Computed values

| Compound | Symmetry | System | Method | Remark | Result |
|---|---|---|---|---|---|
| CdZnSe2 | R3m | neutral cadmium vacancy defect (Vac_Cd), 28-atom cell | PBEsol | - | mean outward shift of the defect site's first shell of neighbours -0.292 Å; largest shift of a host atom 0.357 Å |
| Ge3Si3N8 | R3 | neutral Ge-on-Si antisite, 28-atom cell | PBEsol | - | mean outward shift of the defect site's first shell of neighbours 0.090 Å; largest shift of a host atom 0.097 Å |
| AlBNSb | P3m1 | neutral boron vacancy defect (Vac_B), 36-atom cell | r2SCAN | doubtful: a label or description may not fit the structure that was computed | mean outward shift of the defect site's first shell of neighbours 0.258 Å |
| RuMo | P-6m2 | neutral ruthenium-on-molybdenum antisite defect (Ru_Mo), under +1.6% of biaxial strain in the (0001) plane, 36-atom cell | PBEsol | - | mean outward shift of the defect site's first shell of neighbours -0.021 Å; largest shift of a host atom 0.025 Å |
| HfTiCN | R3m | neutral carbon vacancy defect (Vac_C), 28-atom cell | r2SCAN | - | mean outward shift of the defect site's first shell of neighbours 0.103 Å; largest shift of a host atom 0.138 Å |
| NbTi3Si4 | Pmmm | neutral Si-on-Nb antisite, 32-atom cell | LDA | - | mean outward shift of the defect site's first shell of neighbours -0.023 Å; largest shift of a host atom 0.200 Å |
| hexagonal sodium bismuthide | P63/mmc | neutral bismuth vacancy defect (Vac_Bi), 24-atom cell | r2SCAN | - | mean outward shift of the defect site's first shell of neighbours 0.071 Å; largest shift of a host atom 0.490 Å |
| InSc2YN4 | I-4m2 | neutral yttrium vacancy defect (Vac_Y), 32-atom cell | PBE | - | mean outward shift of the defect site's first shell of neighbours 0.079 Å; largest shift of a host atom 0.124 Å |
| NiAs-type platinum monobismuthide | - | neutral bismuth vacancy defect (Vac_Bi), 48-atom cell | PBEsol | - | mean outward shift of the defect site's first shell of neighbours 0.030 Å; largest shift of a host atom 0.141 Å |
| rock-salt ScS | Fm-3m | neutral S vacancy, 32-atom cell | PBE | - | mean outward shift of the defect site's first shell of neighbours 0.058 Å; largest shift of a host atom 0.058 Å |
| PdPtSi2 | P21/m | neutral palladium vacancy defect (Vac_Pd), 32-atom cell | PBEsol | - | mean outward shift of the defect site's first shell of neighbours -0.094 Å; largest shift of a host atom 0.237 Å |
| Mo3TaS8 | P-6m2 | neutral molybdenum vacancy defect (Vac_Mo) (site 1 of 2), 36-atom cell | PBE+D3(BJ) | - | mean outward shift of the defect site's first shell of neighbours 0.063 Å; largest shift of a host atom 0.109 Å |